Compound; Case; Theory; Remark; Result
vacuum-separated Hf0.5Zr0.5O2 (011) slab containing 8 cation planes and constructed from the non-centrosymmetric orthorhombic structure (space group Pca2_1); spontaneous polarization along c, Hf/Zr/Hf/Zr plane sequence, top and bottom surfaces each with 1 HF added per 37 Å²; one-shot HSE06 on r2SCAN+rVV10 orbitals and geometries; "this method missed its lab check; it may have no barrier to the lower form; sensitive to the arrangement of H; only metastable; the k-mesh can miss a band edge"; "ionisation energy I from bulk E_v at the surface with positive bound charge 7.77 eV; depth of the bulk valence band maximum below the vacuum level of the negative polar face 9.70 eV"
vacuum-separated ZrO2 (001) slab containing 6 cation planes and constructed from the non-centrosymmetric orthorhombic structure (space group Pca2_1); 2 HF added per 27 Å² cell on each of the two surfaces, polar c axis, (+) and (−) faces those of the as-cut slab; HSE06 on r2SCAN+rVV10 geometries; "not checked against measurements; the film left that phase as it relaxed, and what it became depends on the search; sensitive to the arrangement of H; the k-mesh can miss a band edge"; "ionisation energy E_I on the P+ side 7.44 eV; IE of the P⁻ face 7.45 eV; E_vac − E_CBM at the positive polar face 1.78 eV; depth of the conduction band minimum below the vacuum level of the negative polar face 1.78 eV; theoretical energy band gap (counting any surface states) 5.66 eV"